## cubic AuBiAs (001) (P2_13, cubic), 9.8 Å thick
BEEF-vdW results
work function: 4.4 eV

## Y3Te2Se (I4/mmm), (001) surface, 9.1 Å film
HSE06 results
remark: doubtful
work function: 3.0 eV

## monoclinic Ti3C2O (010) (C2/m, monoclinic), 13.6 Å thick
HISS results
work function: 2.9 eV

## cubic YPo (001) (Fm-3m, cubic), 9.4 Å thick
HSE06 results
remark: doubtful
work function: 2.8 eV

## tetragonal TaAuAg (110) (P4/nmm, tetragonal), 6.0 Å thick
r2SCAN results
work function: 4.5 eV

## tetragonal Sr2IrN2 (001) (I4/mmm, tetragonal), 6.2 Å thick
HSE06 results
work function: 1.3 eV

## fcc RuH (001), 11.9 Å thick
vdW-DF3-opt2 results
work function: 5.4 eV

## orthorhombic HfNiSi3 (100) (Cmmm, orthorhombic), 7.7 Å thick
r²SCAN+rVV10 results
work function: 4.6 eV

## monoclinic Ba2Cu4Zn5 (100) (C2/m, monoclinic), 10.2 Å thick
PBEsol results
work function: 2.6 eV

## Ti2ZrMoTe8, neutral Te vacancy (VTe) (next to 2 Ti and 1 Zr) in a sheet, calculated in a cell of 24 atoms
PBEsol results
remark: not the ground state; doubtful
work function: 4.7 eV

## tetragonal Rh3Pt (100) (I4/mmm, tetragonal), 7.6 Å thick
vdW-DF-C09 results
work function: 5.3 eV

## In5P2Sb3 (Immm), (010) surface, 11.5 Å film
r²SCAN+SOC results
work function: 4.4 eV

## Ca2MgIn6, (10-10)-cut slab, about 11 Å thick, orientation given in the ordered crystal's axes, with gallium in place of the outermost indium
OFR2 results
work function: 3.4 eV

## hexagonal Ag5Se (10-10) (P-62m, hexagonal), 4.4 Å thick
LDA results
remark: doubtful
work function: 4.7 eV

## cubic Mg2RhAu (110) (Fm-3m, cubic), 4.5 Å thick
PBEsol results
work function: 3.9 eV

## tetragonal Ti2VIr3 (110) (P4/mmm, tetragonal), 8.0 Å thick
r2SCAN results
work function: 4.4 eV